Fe4RuIrAl6 [I4/mmm] | SevenNet-l3i5 (machine-learned potential) (remark: doubtful: the cell and its end members may not have kept one structure) | energy relative to the composition-weighted average of Fe2IrAl3 and Fe2RuAl3 in their P4/mmm forms -18.88 meV atom⁻¹